First-principles data

compound, symmetry, theory, result
tetragonal Al2MgY, P4/mmm, r²SCAN, zz component of the Al electric-field-gradient tensor in its principal axis system 2.12 ×10²¹ V/m²; asymmetry parameter η of the Al EFG tensor 0.77; Al quadrupolar coupling magnitude 7.51 MHz; Al NQR frequency ν_NQR (highest line) 2.06 MHz
Hf2Co3Ru, P63/mmc, r²SCAN, zz component of the Hf electric-field-gradient tensor in its principal axis system 1.31 ×10²¹ V/m²; asymmetry parameter η of the Hf EFG tensor 0.00; Hf quadrupolar coupling magnitude 107 MHz; Hf NQR frequency ν_NQR (highest line) 22.8 MHz; zz component of the Co electric-field-gradient tensor in its principal axis system 0.90 ×10²¹ V/m²; asymmetry parameter η of the Co EFG tensor 0.24
hexagonal Zr3Hf, P63/mmc, r²SCAN, zz component of the Hf electric-field-gradient tensor in its principal axis system 9.17 ×10²¹ V/m²; asymmetry parameter η of the Hf EFG tensor 0.00; Hf quadrupolar coupling magnitude 747 MHz; Hf NQR frequency ν_NQR (highest line) 160 MHz; zz component of the Zr electric-field-gradient tensor in its principal axis system 4.70 ×10²¹ V/m²; asymmetry parameter η of the Zr EFG tensor 0.18
C20H24Cl4N6Zn2, P-1, r2SCAN+rVV10, zz component of the Zn electric-field-gradient tensor in its principal axis system 4.60 ×10²¹ V/m²; asymmetry parameter η of the Zn EFG tensor 0.33; Zn quadrupolar coupling magnitude 13.6 MHz; Zn NQR frequency ν_NQR (highest line) 3.99 MHz
hexagonal Ga2Cd3AgY3, P-62m, r²SCAN, zz component of the Ga electric-field-gradient tensor in its principal axis system -6.55 ×10²¹ V/m²; asymmetry parameter η of the Ga EFG tensor 0.00; Ga quadrupolar coupling magnitude 27.1 MHz; Ga NQR frequency ν_NQR (highest line) 13.5 MHz
monoclinic LiNa2K3PoO6, Cc, r²SCAN, zz component of the Li electric-field-gradient tensor in its principal axis system 0.19 ×10²¹ V/m²; asymmetry parameter η of the Li EFG tensor 0.75; Li quadrupolar coupling magnitude 0.183 MHz; Li NQR frequency ν_NQR (highest line) 0.100 MHz; zz component of the Po electric-field-gradient tensor in its principal axis system -10.7 ×10²¹ V/m²; asymmetry parameter η of the Po EFG tensor 0.58
cubic RhFr3F6, Fm-3m, r²SCAN, zz component of the Rh electric-field-gradient tensor in its principal axis system 0.00 ×10²¹ V/m²; zz component of the F electric-field-gradient tensor in its principal axis system 13.0 ×10²¹ V/m²; asymmetry parameter η of the F EFG tensor 0.00
trigonal ScAc3P2N6, P-3m1, r²SCAN, zz component of the N electric-field-gradient tensor in its principal axis system 2.41 ×10²¹ V/m²; asymmetry parameter η of the N EFG tensor 0.42; N quadrupolar coupling magnitude 1.19 MHz; N NQR frequency ν_NQR (highest line) 1.02 MHz
SrCaH4, Pnma, r²SCAN, zz component of the Sr electric-field-gradient tensor in its principal axis system 4.00 ×10²¹ V/m²; asymmetry parameter η of the Sr EFG tensor 0.32; Sr quadrupolar coupling magnitude 29.5 MHz; Sr NQR frequency ν_NQR (highest line) 4.87 MHz; zz component of the Ca electric-field-gradient tensor in its principal axis system 1.92 ×10²¹ V/m²; asymmetry parameter η of the Ca EFG tensor 0.43
monoclinic Np2MgBa3O9, C2, r2SCAN+U, zz component of the Mg electric-field-gradient tensor in its principal axis system -0.092 ×10²¹ V/m²; asymmetry parameter η of the Mg EFG tensor 0.50; Mg quadrupolar coupling magnitude 0.442 MHz; Mg NQR frequency ν_NQR (highest line) 0.127 MHz
Ta2Nb2Ru, I4/mmm, r²SCAN, zz component of the Nb electric-field-gradient tensor in its principal axis system 5.02 ×10²¹ V/m²; asymmetry parameter η of the Nb EFG tensor 0.00; Nb quadrupolar coupling magnitude 38.8 MHz; Nb NQR frequency ν_NQR (highest line) 6.47 MHz; zz component of the Ru electric-field-gradient tensor in its principal axis system -8.31 ×10²¹ V/m²; asymmetry parameter η of the Ru EFG tensor 0.00
monoclinic CuCaP4O12, C2/c, r2SCAN+U, zz component of the Ca electric-field-gradient tensor in its principal axis system 2.94 ×10²¹ V/m²; asymmetry parameter η of the Ca EFG tensor 0.99; Ca quadrupolar coupling magnitude 2.90 MHz; Ca NQR frequency ν_NQR (highest line) 0.555 MHz; zz component of the Cu electric-field-gradient tensor in its principal axis system 27.6 ×10²¹ V/m²; asymmetry parameter η of the Cu EFG tensor 0.28
monoclinic C13H11Cl2N2Sb, P21/m, r2SCAN+rVV10, zz component of the N electric-field-gradient tensor in its principal axis system -5.39 ×10²¹ V/m²; asymmetry parameter η of the N EFG tensor 0.06; N quadrupolar coupling magnitude 2.67 MHz; N NQR frequency ν_NQR (highest line) 2.04 MHz; zz component of the Sb electric-field-gradient tensor in its principal axis system -71.1 ×10²¹ V/m²; asymmetry parameter η of the Sb EFG tensor 0.04
monoclinic MnAg3Br2F6, C2/m, r2SCAN+U, zz component of the Mn electric-field-gradient tensor in its principal axis system -1.43 ×10²¹ V/m²; asymmetry parameter η of the Mn EFG tensor 0.41; Mn quadrupolar coupling magnitude 11.4 MHz; Mn NQR frequency ν_NQR (highest line) 3.32 MHz; zz component of the Br electric-field-gradient tensor in its principal axis system 22.1 ×10²¹ V/m²; asymmetry parameter η of the Br EFG tensor 0.36
monoclinic Zn3GeTe2F6, C2, r²SCAN, zz component of the Ge electric-field-gradient tensor in its principal axis system -5.88 ×10²¹ V/m²; asymmetry parameter η of the Ge EFG tensor 0.20; Ge quadrupolar coupling magnitude 27.9 MHz; Ge NQR frequency ν_NQR (highest line) 4.63 MHz; zz component of the Te electric-field-gradient tensor in its principal axis system 7.62 ×10²¹ V/m²; asymmetry parameter η of the Te EFG tensor 0.36
wolframite-type TaGaO4, P2/c, r²SCAN, zz component of the Ga electric-field-gradient tensor in its principal axis system 1.48 ×10²¹ V/m²; asymmetry parameter η of the Ga EFG tensor 0.63; Ga quadrupolar coupling magnitude 6.12 MHz; Ga NQR frequency ν_NQR (highest line) 3.26 MHz; zz component of the Ta electric-field-gradient tensor in its principal axis system 19.8 ×10²¹ V/m²; asymmetry parameter η of the Ta EFG tensor 0.33
orthorhombic SnAl2Se4, Cccm, r2SCAN+rVV10, zz component of the Al electric-field-gradient tensor in its principal axis system -0.88 ×10²¹ V/m²; asymmetry parameter η of the Al EFG tensor 0.44; Al quadrupolar coupling magnitude 3.11 MHz; Al NQR frequency ν_NQR (highest line) 0.900 MHz; zz component of the Sn electric-field-gradient tensor in its principal axis system 2.76 ×10²¹ V/m²; asymmetry parameter η of the Sn EFG tensor 0.90
tetragonal AgScY2O, P4/mmm, r²SCAN, zz component of the Y electric-field-gradient tensor in its principal axis system -0.89 ×10²¹ V/m²; asymmetry parameter η of the Y EFG tensor 0.63; zz component of the Sc electric-field-gradient tensor in its principal axis system -4.66 ×10²¹ V/m²; asymmetry parameter η of the Sc EFG tensor 0.00; Sc quadrupolar coupling magnitude 24.8 MHz; Sc NQR frequency ν_NQR (highest line) 5.31 MHz
rhombohedral BaNi2As2O8, R-3, r2SCAN+U, zz component of the Ba electric-field-gradient tensor in its principal axis system 11.4 ×10²¹ V/m²; asymmetry parameter η of the Ba EFG tensor 0.00; Ba quadrupolar coupling magnitude 64.8 MHz; Ba NQR frequency ν_NQR (highest line) 32.4 MHz; zz component of the Ni electric-field-gradient tensor in its principal axis system -0.137 ×10²¹ V/m²; asymmetry parameter η of the Ni EFG tensor 0.02
tetragonal Ag4Y3Gd, P4/mmm, r²SCAN, zz component of the Gd electric-field-gradient tensor in its principal axis system -2.64 ×10²¹ V/m²; asymmetry parameter η of the Gd EFG tensor 0.00; Gd quadrupolar coupling magnitude 81.1 MHz; Gd NQR frequency ν_NQR (highest line) 40.6 MHz
monoclinic Cu5Se4O12Cl2, P21/c, r2SCAN+U, zz component of the Cl electric-field-gradient tensor in its principal axis system -10.9 ×10²¹ V/m²; asymmetry parameter η of the Cl EFG tensor 0.26; Cl quadrupolar coupling magnitude 21.6 MHz; Cl NQR frequency ν_NQR (highest line) 10.9 MHz
rhombohedral Cr2W3V2, R-3m, r²SCAN, zz component of the V electric-field-gradient tensor in its principal axis system 0.53 ×10²¹ V/m²; asymmetry parameter η of the V EFG tensor 0.00; V quadrupolar coupling magnitude 0.671 MHz; V NQR frequency ν_NQR (highest line) 0.144 MHz; zz component of the Cr electric-field-gradient tensor in its principal axis system 0.57 ×10²¹ V/m²; asymmetry parameter η of the Cr EFG tensor 0.00
orthorhombic SnPdNd, Pnma, r²SCAN, zz component of the Pd electric-field-gradient tensor in its principal axis system 4.42 ×10²¹ V/m²; asymmetry parameter η of the Pd EFG tensor 0.52; Pd quadrupolar coupling magnitude 70.6 MHz; Pd NQR frequency ν_NQR (highest line) 20.2 MHz; zz component of the Sn electric-field-gradient tensor in its principal axis system 9.95 ×10²¹ V/m²; asymmetry parameter η of the Sn EFG tensor 0.06
trigonal Cr8Ta3Ti, P3m1, r²SCAN, zz component of the Ti electric-field-gradient tensor in its principal axis system 0.51 ×10²¹ V/m²; asymmetry parameter η of the Ti EFG tensor 0.00; Ti quadrupolar coupling magnitude 3.02 MHz; Ti NQR frequency ν_NQR (highest line) 0.647 MHz